1. Zr on Mo's site beside an adatom of H in free-standing monolayer 2H-MoS2: r2SCAN+rVV10 (remark: the same atoms are lower as another defect; not checked against measurements) formation energy when neutral (from hcp Zr, H2 gas and bcc Mo) -0.27 eV
2. vacancy V_W in free-standing ML 2H-WS2 (4% tensile biaxial strain): r2SCAN+rVV10 (remark: not checked against measurements) neutral defect formation energy referenced to bcc W 5.91 eV, neutral-state formation energy at the W-rich chemical potential limit 5.91 eV, neutral-state formation energy at the S-rich chemical potential limit 3.52 eV
3. Fe-doped 2H-WSe2 monolayer (free-standing) with Fe replacing W and a neighbouring adsorbed H atom: r2SCAN+rVV10 (remark: the same atoms are lower as another defect; not checked against measurements) formation energy when neutral (from bcc Fe, H2 gas and bcc W) 3.02 eV
4. substitutional defect (CH3)_N in an unsupported h-BN monolayer: r2SCAN+rVV10 (remark: the same atoms are lower as another defect; depends on the cell's size; a lower bound, as the guest's own compounds aren't counted; not checked against measurements) neutral formation energy, B-rich, with C from graphite and H from H2 gas 0.79 eV, neutral formation energy, N-rich, with C from graphite and H from H2 gas 3.48 eV
5. Os on Mo's site in free-standing monolayer 2H-MoSe2: hybrid DFT (HSE06) (remark: a hybrid suits the metal reservoir poorly; not checked against measurements) neutral-state formation energy with hcp osmium and body-centred cubic molybdenum as the reference phases 2.77 eV
6. free-standing 2H-MoTe2 monolayer with Co at the Te site: r2SCAN+rVV10 (remark: a lower bound, as the guest's own compounds aren't counted; not checked against measurements) zero-charge defect formation energy, molybdenum-rich growth conditions, bulk hcp Co as reference phase 2.92 eV, zero-charge defect formation energy, tellurium-rich growth conditions, bulk hcp Co as reference phase 3.25 eV